DFT results

GLLB-SC run on InGe2SbS5, sheet, +1.2% biaxial strain in its plane finished: harmonic average of the effective mass of holes over crystal directions = 0.810 m0
DFT (LDA) run on trigonal K3NaCr2O8, uniaxially strained by +3% along [0001] (remark: doubtful) finished: harmonic average of the effective mass of holes over crystal directions = 3.833 m0